Computed values

transition-state theory on optB88-vdW//r²SCAN+rVV10 run on a-SiO2 (4.1 OH/nm²), reaction O-[C3H9Si]* + RuCpEt(CO)2 → O-Ru(C5H5)(CO)2* + [C3H9Si]Et (RuCpEt(CO)2 = dicarbonyl(cyclopentadienyl)(ethyl)ruthenium) at a full inhibitor layer of (dimethylamino)trimethylsilane (bound by SiMe3(NMe2) + H* → SiC3H9* + C2H7N; 2.8 per nm²), less one molecule per cell,, supercell area 1.45 nm², p_gas = 10 Pa (remark: not checked against measurements; from a constrained structure, not a true saddle; one patch of a glass that a learned potential made; the slab has a lower form; with estimated vibrations) finished: log10 of the rate constant of the reaction from the adsorbed state in s⁻¹ (250 °C) = -36.1
optB88-vdW//PBE0-D3(BJ) run on gas-phase reaction Ru2Cl4(CO)6 → Ru2Cl4(CO)5 + CO (remark: the same calculation in ωB97M-V missed its lab check) finished: reaction enthalpy at 298 K = 62.1 kJ/mol
LAK on r²SCAN geometries run on Sb-doped SiGe (F-43m, 3.7×10²⁰ cm⁻³, 1.56% of Si sites substituted), long-range-ordered alloy, regularly spaced neutral dopants, constrained to the pristine r2SCAN cell, no SO coupling (remark: not checked against measurements) finished: dopant scattering potential for electrons (rms matrix element times cell volume, between states 0.57 Å⁻¹ apart and 0.04 eV from the band edge) = 3 eV Å³
HSE06 on r²SCAN geometries run on In-Zn-O in the amorphous phase (In:Zn at. ratio 1:2), O atom (bonded to 2 In and 2 Zn; 3.97 Å from the defect) at an O vacancy holding one H (charge -1; as H on metal; the missing O was bonded to 1 In and 3 Zn; nearest metals In at 1.9 Å, Zn at 1.9 Å, Zn at 2.3 Å, Zn at 2.4 Å and Zn at 3.6 Å) (remark: such values missed their lab check; a learned potential made the glass; it may ionize in a larger cell; metals trap two of the electrons, and in HSE06 such forms are almost never as stable as charge +1) finished: quadrupole coupling C_Q of ¹⁷O = 4.03 MHz
rev-vdW-DF2//r²SCAN+rVV10 run on bare Cu(111), reaction Hf(NEtMe)4 → C12H31HfN4* + H* (by C-H scission; Hf(NEtMe)4 = tetrakis(ethylmethylamido)hafnium) at a full inhibitor layer of ethanol (bound by EtOH → C2H5O* + ½ H2; 4.7 per nm²), 1.48 nm² cell (remark: not checked against measurements; the inhibitors move aside, over an unknown barrier) finished: reaction energy (from the separated reactants to the adsorbed products) = 0.67 eV
ωB97M-V//ωB97X-D3(BJ) run on the gas-phase dissociation AuF3⁺ → AuF2⁺ + F (remark: not checked against measurements) finished: dissociation energy at 0 K = 1.07 eV
r²SCAN-D4//ωB97X-D3(BJ) run on reaction MnOCl(g) + e⁻ → MnCl⁺(g) + O(g) + 2e⁻ (remark: not checked against measurements) finished: thermochemical threshold energy at 0 K = 12.19 eV
rev-vdW-DF2 run on Mo(110) (clean surface), ordered monolayer of the thiol C11H24OS (R-SH → RS* + ½ H2, R = 11-hydroxyundecyl), Γ = 3.58 molecules nm⁻², 1/cell (remark: this kind of calculation missed its lab check) finished: monolayer thickness (from the uncoated surface's top atom to the molecules', not counting H) = 11.7 Å
r²SCAN+rVV10 run on fluorosilicate glass (SiOF) with 7 atomic percent fluorine (model composition Si36F8O68), reaction Si-F + H2O → Si-OH + HF of one molecule with one Si-F bond, at one Si–F bond of length 1.59 Å chosen for a low saddle-point energy, with nearest neighbours 1 F and 3 O for the attacked atom and 1 Si for the leaving atom (remark: not checked against measurements; the glass is a bond-switching model) finished: energy of the molecule beside the bond before it reacts (relative to the free gas and the empty glass) = -0.45 eV
scalar-relativistic MP2 run on an isolated pair of neutral Cl and Co atoms, lowest electronic state found, classical scattering by the repulsive part of the potential, by centre-of-mass energy (remark: not checked against measurements) finished: momentum-transfer cross section (at 100 eV) = 2.88 Å², momentum-transfer cross section (at 300 eV) = 1.76 Å², momentum-transfer cross section (at 1000 eV) = 0.934 Å², momentum-transfer cross section (at 3000 eV) = 0.441 Å²
r2SCAN meta-GGA run on amorphous In-Ga oxide (In:Ga = 1:5), Ga atom (bonded to 5 O; 3.88 Å from the defect) at interstitial H (charge -1; as H on metal; nearest metals Ga at 1.7 Å, In at 2.0 Å, Ga at 3.1 Å, Ga at 3.2 Å and Ga at 3.2 Å) (remark: such values missed their lab check; a learned potential made the glass; usually not the lowest form at this charge; includes a lasting rearrangement of the glass) finished: quadrupole coupling C_Q of ⁷¹Ga = 20.7 MHz, field-gradient asymmetry η = 0.84
HSE06 hybrid DFT run on indium gallium zinc oxide (P2/m, #10), nitrogen incorporated on the oxygen sublattice (NO), Ga and Zn ordered in rows, charge 0, spin 1/2, on the O site with 2 Ga and 2 Zn at a mean 2.03 Å, about Cs symmetry, nucleus: Ga with 4 O at 1.87 to 2.20 Å and 1 N at 1.92 Å, 1.92 Å from the atom with the most spin, mean of 2 alike (remark: the sign means little, as η is near 1) finished: quadrupole coupling eQVzz/h of ⁶⁹Ga = 19.7 MHz, field-gradient asymmetry η = 0.95